With B3LYP-D4/C-PCM, we obtain for the first transition state in the aqueous cleavage of the Si-N bond of Si(OSiH3)2(NH2)-NHSiH3 (a cluster model of silicon oxynitride) by H3PO4 with H3O⁺ (3 further explicit waters, etchant at 1 mol/L, its parts already together, associative path; at this point: Si-O forms) a d(Si–N) for the bond to the leaving group of 1.709 Å, an absolute value of the imaginary frequency of 67 cm⁻¹, a forming Si–O bond distance of 2.272 Å and an angle between the forming bond and the leaving-group bond of 85 deg.
With B3LYP-D4/C-PCM, we obtain for the second reaction intermediate for cleavage of the Si–N bond in Si(OH)3-NH2 (silicon nitride cluster model) by HF2⁻ in aqueous solution (1 further explicit water, etchant at 1 mol/L, associative path; at this point: adduct) a d(Si–N) for the bond to the leaving group of 1.965 Å, a Si-F bond length (entering group) of 1.727 Å and a ∠(new ligand–central atom–leaving group) of 176 deg.
Calculations on the second transition state in the aqueous cleavage of the Si-N bond of Si(OH)3-NHSiH3 (a cluster model of silicon nitride) by H3PO4 (1 further explicit water, etchant at 1 mol/L, associative path; at this point: Si-N breaks) with B3LYP-D4/C-PCM yield a d(Si–N) for the bond to the leaving group of 2.532 Å and an absolute value of the imaginary frequency of 124 cm⁻¹.
Calculations on the third transition state of H2F3⁻ attack on the silicon nitride model cluster Si(NH2)2(OH)-N(SiH3)2 in aqueous solution (Si–N cleavage pathway) (3 further explicit waters, etchant at 1 mol/L, associative path; at this point: Si-F forms) with B3LYP-D4/C-PCM (remark: the vibrations don't confirm a saddle) yield a d(Si–N) for the bond to the leaving group of 1.739 Å, an absolute value of the imaginary frequency of 25 cm⁻¹, a forming Si–F bond distance of 2.964 Å and an angle between the forming bond and the leaving-group bond of 170 deg.
With B3LYP-D4/C-PCM, we obtain for the third transition state in the aqueous cleavage of the Si-N bond of Si(NH2)F2-NHSiH3 (a cluster model of silicon nitride) by HF with HCl (3 further explicit waters, etchant at 1 mol/L, its parts already together, associative path; at this point: Si-O forms) a d(Si–N) for the bond to the leaving group of 1.890 Å, an absolute value of the imaginary frequency of 75 cm⁻¹, a forming Si–O bond distance of 3.053 Å and an angle between the forming bond and the leaving-group bond of 105 deg.
With B3LYP-D4/C-PCM, we obtain for the first intermediate in the aqueous cleavage of the Si-N bond of Si(NH2)F2-N(SiH3)2 (a cluster model of silicon nitride) by HF with HCl (3 further explicit waters, etchant at 1 mol/L, its parts already together, associative path; at this point: adduct) a d(Si–N) for the bond to the leaving group of 1.720 Å.
With B3LYP-D4/C-PCM, we obtain for the first intermediate in the cleavage of the Si–N bond of the SiCN cluster model SiF3-NHSi(CH3)3 by HF2⁻ in water (3 further explicit waters, etchant at 1 mol/L, associative path; at this point: adduct) a d(Si–N) for the bond to the leaving group of 1.722 Å.
Calculations on the first intermediate in the aqueous cleavage of the Si-N bond of Si(OSi(OH)3)(OH)2-NHSiH3 (a cluster model of nitride with silica on it) by OH⁻ with N(CH3)4⁺ (3 further explicit waters, etchant at 1 mol/L, its parts already together, associative path; at this point: adduct) with B3LYP-D4/C-PCM yield a d(Si–N) for the bond to the leaving group of 1.765 Å.
Calculations on the second intermediate in the aqueous cleavage of the Si-N bond of Si(NHSiH3)(NH2)2-NHSiH3 (a cluster model of silicon nitride) by HF with H3PO4 (3 further explicit waters, etchant at 1 mol/L, its parts already together, associative path; at this point: adduct) with B3LYP-D4/C-PCM yield a d(Si–N) for the bond to the leaving group of 1.811 Å.
Calculations on the gas-phase ligand transfer SiH[N(CH3)2]3 + Si2H6 → SiH2[N(CH3)2]2 + CH3N(CH3)SiH2SiH3 with ωB97X-D3(BJ) yield a R_Si–N (reacting bond in reactant 1) of 1.72 Å, a Mayer bond order of the reacting Si-N bond in the first reactant of 1.14, a net charge on the Si atom in reactant 1 by Hirshfeld partitioning of 0.41 e, a bond distance d(Si–H) (reactant 2, reacting bond) of 1.49 Å, a Mayer bond order in reactant 2 of the Si–H bond involved in the reaction of 0.95 and a second reactant's Hirshfeld charge on the reaction-site silicon atom of 0.2 e.
Calculations on the first transition state in the aqueous cleavage of the Si-N bond of Si(SiH3)3-NHSiH3 (a cluster model of silicon-rich nitride) by OH⁻ (3 further explicit waters, etchant at 1 mol/L, associative path; at this point: Si-O forms) with B3LYP-D4/C-PCM yield a d(Si–N) for the bond to the leaving group of 1.744 Å, an absolute value of the imaginary frequency of 103 cm⁻¹, a forming Si–O bond distance of 2.391 Å and an angle between the forming bond and the leaving-group bond of 80 deg.